DFT results

compound	system	functional	remark	segregation energy from a substitutional site in bulk Cu (negative if bound) [eV]
S at the fcc Cu Σ13 (431)[1̄11] symmetric tilt boundary	substitutional at the most open Cu site, one solute per 0.98 nm²	r²SCAN	this method missed its lab check	-0.52